First-principles data

With DFT (LDA), we obtain for HfSnS$_4$ (Cmmm, orthorhombic) (remark: doubtful: it includes the strain energy of another functional's geometry) a formation energy from the elements of -1.0 eV/atom.
Calculations on 2H-ScCuO2 (P63/mmc) (-2% uniaxial strain along [1-100]) with DFT (r2SCAN) yield an E$_{strained}$ − E$_{unstrained}$ of 3.001 meV atom⁻¹ and an axial stress under uniaxial loading (tensile positive) of -3.780 GPa.